First-principles data

a free-standing (-111) film of 6 cation layers cut from monoclinic (P21/c) Hf0.5Zr0.5O2 (Hf and Zr in alternate planes, bare, doped with 1 Ta for Hf and 1 N for O per 44 Å² cell, dopants in the outermost cation layer) was studied in r2SCAN on r2SCAN+rVV10 geometries (remark: not checked against measurements), where its solution energy (taking up monoclinic TaON and giving off monoclinic HfO2) equals 0.028 eV per Ta and its change on doping in the vacuum-level step (face near the dopants minus far face) equals -0.26 eV.